Calculated properties

MS-B86bl gives a neutral Ag vacancy in CaAg2Zn2 in I4/mmm (25-atom cell) a density of states within about 0.4 eV of the Fermi energy of 0.434 states/eV per atom.
DFT-r2SCAN gives the (11-20) surface plane of SrMgAg₂Zn₂ in P-3m1 (4.5 Å thick layer) a specific surface energy of 0.89 J/m².